Computed values

We ran LAK on r2SCAN geometries on an O atom (bonded to 2 In and 1 Ga at 1.84 to 2.34 Å) in low-density a-InGaZnO$_4$ (ρ = 5.53 g/cm³) (melt-quench model no. 5, without defects) (remark: such values missed their lab check; a learned potential made the glass) and found that its oxygen-17 quadrupolar coupling C_Q is 5.51 MHz.
We ran HSE06 on r2SCAN geometries on an O atom (bonded to 3 Ga; 3.09 Å from the defect) at interstitial H (charge -1; as a hydroxyl; nearest metals Ga at 2.3 Å, Ga at 2.6 Å, Ga at 2.7 Å, In at 2.8 Å and Ga at 3.1 Å) in amorphous In-Ga oxide (In:Ga = 1:2) (remark: such values missed their lab check; a learned potential made the glass; metals trap two of the electrons, and in HSE06 such forms are almost never as stable as charge +1; includes a lasting rearrangement of the glass) and found that its oxygen-17 quadrupolar coupling C_Q is 4.26 MHz.
We ran HSE06 on r2SCAN geometries on an O atom (bonded to 3 In; 3.08 Å from the defect) at an O vacancy holding one H (charge +1; as H on metal; the missing O was bonded to 3 In; nearest metals In at 2.0 Å, In at 2.2 Å, In at 2.5 Å, In at 3.2 Å and In at 3.7 Å) in am-In$_2$O$_3$ (remark: such values missed their lab check; a learned potential made the glass) and found that its oxygen-17 quadrupolar coupling C_Q is 5.66 MHz.
When an O atom (bonded to 2 In and 2 Ga; to 1 In and 2 Ga without the defect; 2.53 Å from the defect) at interstitial H (charge -1; as H on metal; nearest metals In at 1.8 Å, Ga at 2.3 Å, Ga at 2.9 Å, In at 3.0 Å and Ga at 3.2 Å) in amorphous oxide of In and Ga in the atomic ratio 1:1 is calculated with LAK on r2SCAN geometries (remark: such values missed their lab check; a learned potential made the glass; usually not the lowest form at this charge), the oxygen-17 quadrupolar coupling C_Q is 2.39 MHz.
We ran LAK on r2SCAN geometries on an O atom (bonded to 3 Ga; 2.73 Å from the defect) at an O vacancy holding one H (charge +1; as H on metal; the missing O was bonded to 1 In and 2 Ga; nearest metals Ga at 1.7 Å, Ga at 1.9 Å, In at 2.2 Å, Ga at 3.4 Å and In at 3.4 Å) in amorphous In-Ga-Zn-O (In:Ga:Zn = 1:4:1) (remark: such values missed their lab check; a learned potential made the glass) and found that its oxygen-17 quadrupolar coupling C_Q is 5.62 MHz.
When an O atom (bonded to 1 Ga and 2 Zn; 3.02 Å from the defect) at an O vacancy holding one H (charge -1; as H on metal; the missing O was bonded to 4 Zn; nearest metals Zn at 1.4 Å, Zn at 1.6 Å, Zn at 1.8 Å, Zn at 2.2 Å and Zn at 3.6 Å) in amorphous Ga-Zn oxide (Ga:Zn = 1:5) is calculated with LAK on r2SCAN geometries (remark: such values missed their lab check; a learned potential made the glass; metals trap two of the electrons, and in HSE06 such forms are almost never as stable as charge +1; the sign means little, as η is near 1), the oxygen-17 quadrupolar coupling C_Q is -3.19 MHz.
When an O atom (neighbours In at 2.11 Å (which has 4 O), In at 2.19 Å (6 O), In at 2.27 Å (6 O), In at 2.45 Å (5 O); 2.59 Å from the defect) at an O vacancy (charge +2; the missing O was bonded to 3 In; nearest metals In at 2.3 Å, In at 2.5 Å, In at 2.6 Å, In at 2.6 Å and Ga at 3.5 Å) in amorphous In-Ga oxide (In:Ga = 3:1) is calculated with LAK on r2SCAN geometries (remark: such values missed their lab check; a learned potential made the glass), the oxygen-17 quadrupolar coupling C_Q is -3.99 MHz and the EFG asymmetry parameter η is 0.45.
When an O atom (bonded to 1 In, 2 Ga and 1 Zn; to 1 In, 1 Ga and 1 Zn without the defect; 3.81 Å from the defect) at interstitial H (charge +1; as a hydroxyl; nearest metals Ga at 2.3 Å, Ga at 2.3 Å, Zn at 2.4 Å, Zn at 2.5 Å and In at 2.6 Å) in amorphous In-Ga-Zn-O (In:Ga:Zn = 2:2:1) is calculated with r2SCAN (remark: such values missed their lab check; a learned potential made the glass; includes a lasting rearrangement of the glass), the oxygen-17 quadrupolar coupling C_Q is -3.26 MHz and the EFG asymmetry parameter η is 0.77.
We ran r2SCAN on an O atom (bonded to 2 Ga and 1 Zn at 1.87 to 2.20 Å) in amorphous In-Ga-Zn oxide (In:Ga:Zn = 1:3:2) (defect-free, quenched sample 1) (remark: such values missed their lab check; a learned potential made the glass) and found that its oxygen-17 quadrupolar coupling C_Q is 5.68 MHz and its EFG asymmetry parameter η is 0.66.
We ran LAK on r2SCAN geometries on an O atom (bonded to 1 In, 1 Ga and 1 Zn; to 1 In, 1 Ga and 2 Zn without the defect; 1.81 Å from the defect) at an O vacancy holding two H (charge +2; as one H on metal and a hydroxyl; the missing O was bonded to 1 In, 1 Ga and 2 Zn; nearest metals In at 2.0 Å, Zn at 2.2 Å, Zn at 2.4 Å, Ga at 2.6 Å and Zn at 3.5 Å) in amorphous In-Ga-Zn oxide (In:Ga:Zn = 1:1:2) (remark: such values missed their lab check; a learned potential made the glass; includes a lasting rearrangement of the glass) and found that its oxygen-17 quadrupolar coupling C_Q is 2.99 MHz.
We ran HSE06 on r2SCAN geometries on an O atom (bonded to 3 Zn at 1.87 to 1.94 Å) in amorphous In-Ga-Zn oxide (In:Ga:Zn = 1:1:4) (defect-free, quenched sample 2) (remark: such values missed their lab check; a learned potential made the glass) and found that its oxygen-17 quadrupolar coupling C_Q is 4.42 MHz.
We ran r2SCAN on an O atom (bonded to 1 In, 1 Ga and 2 Zn; 3.24 Å from the defect) at interstitial H (charge -1; as a hydroxyl; nearest metals Zn at 2.5 Å, Zn at 2.6 Å, In at 2.6 Å, In at 2.8 Å and Ga at 2.8 Å) in amorphous In-Ga-Zn oxide (In:Ga:Zn = 2:1:1) (remark: such values missed their lab check; a learned potential made the glass; metals trap two of the electrons, and in HSE06 such forms are almost never as stable as charge +1; includes a lasting rearrangement of the glass) and found that its oxygen-17 quadrupolar coupling C_Q is -2.35 MHz and its EFG asymmetry parameter η is 0.78.
When an O atom (bonded to 2 In, 1 Ga and 1 Zn at 1.86 to 2.24 Å) in amorphous In-Ga-Zn-O (In:Ga:Zn = 1:2:1) (melt-quench model no. 2, without defects) is calculated with LAK on r2SCAN geometries (remark: such values missed their lab check; a learned potential made the glass; the sign means little, as η is near 1), the oxygen-17 quadrupolar coupling C_Q is 2.46 MHz.
We ran HSE06 on r2SCAN geometries on an O atom (bonded to 2 In and 1 Ga at 1.85 to 2.11 Å) in amorphous In-Ga-Zn oxide (In:Ga:Zn = 3:1:2) (defect-free, quenched sample 3) (remark: such values missed their lab check; a learned potential made the glass) and found that its oxygen-17 quadrupolar coupling C_Q is 5.33 MHz.
We ran r2SCAN on an O atom (bonded to 2 In and 2 Zn at 2.01 to 2.26 Å) in amorphous In-Zn oxide (In:Zn = 2:1) (defect-free, quenched sample 2) (remark: such values missed their lab check; a learned potential made the glass; the sign means little, as η is near 1) and found that its oxygen-17 quadrupolar coupling C_Q is -2.46 MHz and its EFG asymmetry parameter η is 0.92.
When an O atom (bonded to 2 In and 2 Ga at 1.90 to 2.27 Å) in amorphous In-Ga-Zn oxide (In:Ga:Zn = 4:1:1) (defect-free, quenched sample 4) is calculated with r2SCAN with semicore states (remark: such values missed their lab check; a learned potential made the glass), the oxygen-17 quadrupolar coupling C_Q is 4.10 MHz.
We ran r2SCAN on an O atom (bonded to 3 In at 2.05 to 2.11 Å) in amorphous In-Ga-Zn oxide (In:Ga:Zn = 5:1:3) (defect-free, quenched sample 4) (remark: such values missed their lab check; a learned potential made the glass) and found that its oxygen-17 quadrupolar coupling C_Q is 5.95 MHz and its EFG asymmetry parameter η is 0.25.
When an O atom (bonded to 1 Ga and 3 Zn; 3.81 Å from the defect) at interstitial H (charge -1; as a hydroxyl; nearest metals Zn at 2.4 Å, Zn at 2.4 Å, In at 2.6 Å, Zn at 2.7 Å and Zn at 2.7 Å) in amorphous In-Ga-Zn-O (In:Ga:Zn = 1:3:6) is calculated with LAK on r2SCAN geometries (remark: such values missed their lab check; a learned potential made the glass; metals trap two of the electrons, and in HSE06 such forms are almost never as stable as charge +1), the oxygen-17 quadrupolar coupling C_Q is -2.07 MHz.
When an O atom (bonded to 1 In and 3 Zn; 2.75 Å from the defect) at an O vacancy holding two H (charge 0; as two H on metals; the missing O was bonded to 1 In and 3 Zn; nearest metals Zn at 1.9 Å, Zn at 2.1 Å, Zn at 2.2 Å, In at 2.3 Å and Zn at 3.0 Å) in amorphous oxide of In and Zn in the atomic ratio 1:3 is calculated with r2SCAN (remark: such values missed their lab check; a learned potential made the glass), the oxygen-17 quadrupolar coupling C_Q is 2.87 MHz and the EFG asymmetry parameter η is 0.28.
When an O atom (bonded to 2 Ga and 1 Zn; 2.25 Å from the defect) at an O vacancy (charge +2; the missing O was bonded to 2 Ga and 2 Zn; nearest metals Ga at 1.8 Å, Ga at 2.4 Å, Zn at 2.5 Å, Zn at 2.8 Å and Zn at 2.8 Å) in amorphous Ga-Zn oxide (Ga:Zn = 1:1) is calculated with r2SCAN (remark: such values missed their lab check; a learned potential made the glass; includes a lasting rearrangement of the glass), the oxygen-17 quadrupolar coupling C_Q is 6.58 MHz and the EFG asymmetry parameter η is 0.52.
We ran HSE06 on r2SCAN geometries on an O atom (bonded to 2 In, 1 Ga and 1 Zn at 1.87 to 2.30 Å) in amorphous In-Ga-Zn-O (In:Ga:Zn = 5:1:6) (melt-quench model no. 4, without defects) (remark: such values missed their lab check; a learned potential made the glass) and found that its oxygen-17 quadrupolar coupling C_Q is -2.84 MHz.